At the HSE06 hybrid DFT level, W_Ga with added H near the a-HfO$_{2}$/a-InGa$_{3}$Zn$_{2}$O$_{8}$ interface (d$_{int}$ = 5.8 Å (in a-InGa$_{3}$Zn$_{2}$O$_{8}$, from interface #1)) (remark: one site in one model; includes a wider rearrangement of the stack; not checked against measurements) shows an E$_{b}$(H) referenced to H interstitial 4.9 Å inside a-InGa$_{3}$Zn$_{2}$O$_{8}$, bound > 0, E$_{F}$ = E$_{V}$ of a-InGa$_{3}$Zn$_{2}$O$_{8}$ of -0.39 eV, a binding energy relative to interstitial H 4.9 Å into amorphous InGa$_{3}$Zn$_{2}$O$_{8}$, bound positive, midgap Fermi level of amorphous InGa$_{3}$Zn$_{2}$O$_{8}$ of -0.39 eV and a hydrogen binding energy with respect to interstitial H 4.9 Å into amorphous InGa$_{3}$Zn$_{2}$O$_{8}$ (positive = bound), Fermi level at the conduction-band minimum of amorphous InGa$_{3}$Zn$_{2}$O$_{8}$ of -0.19 eV.